Simulation summary

Task: estimate the DFT-r2SCAN result for Al$_{Ta}$ in N$_6$Ta$_5$ (space group P6$_3$/mcm) (the lowest of the inequivalent sites).
Answer: QTAIM atomic charge q(Al) 2.55 e, atomic magnetic moment of aluminum 0.0 μB, defect relaxation volume -4.1 Å3 and d$_{min}$(Al-N) 2.05 angstrom

Q: What does DFT-HSE06 give for Ga$_{Al}$ in θ-aluminium oxide (in its lowest form at each charge) (remark: not checked against measurements)?
A: The lowest principal elastic dipole moment at charge 0 (positive sign: defect expands the lattice) is 3.0 eV, the intermediate eigenvalue of the elastic dipole tensor in charge state 0 (positive for lattice expansion) is 3.0 eV and the largest principal value of the elastic dipole tensor in charge state 0 (positive for lattice expansion) is 3.4 eV.